{"compound": "CsAg2In2As3", "space_group": "P-4m2", "method": "DFT-HSE06", "computed band gap [eV]": 0.0}
{"compound": "Mg2SSe", "space_group": "R3m, #160", "method": "DFT-PBEsol", "density [g/cm³]": 2.729, "mean distance to the nearest neighbour [Å]": 2.478, "lattice constant a [Å]": 4.092, "lattice constant c [Å]": 20.09, "mean distance from the Mg site to its 4 nearest neighbours [Å]": 2.509}
{"compound": "YLuTa2O8", "space_group": "C2", "system": "+2.4% biaxial strain in the (001) plane", "method": "DFT-r2SCAN", "hole mass (harmonic mean over directions) [m_e]": 1.845, "energy relative to the unstrained cell [meV/atom]": 9.336, "mean in-plane stress, positive in tension [GPa]": 5.071}
{"compound": "TaNb2P3", "space_group": "Cmmm", "method": "DFT-PBEsol", "remark": "doubtful: the result may have an error that comes from the set-up or the analysis", "mean distance from the P site to its 6 nearest neighbours [Å]": 2.561}
{"compound": "KAgTa2O6", "space_group": "R32, #155", "method": "PBE+U", "remark": "doubtful", "mean electron effective mass [m_e]": 0.48}
{"compound": "InGa2Sb3", "space_group": "P3m1, #156", "method": "PET-OMAD-S+D3(BJ) (machine-learned potential)", "volume [Å³/atom]": 29}
{"compound": "GeSi7", "space_group": "Pm, #6", "system": "+4.5% shear deformation between [010] and [100]", "method": "DFT-PBEsol", "mean distance to the nearest neighbour [Å]": 2.346, "shortest distance from Si to its first shell of neighbours [Å]": 2.339, "longest distance from Si to its first shell of neighbours [Å]": 2.407}
{"compound": "GaAlSb2", "space_group": "R3m", "method": "DFT (LDA)", "volume [Å³/atom]": 28}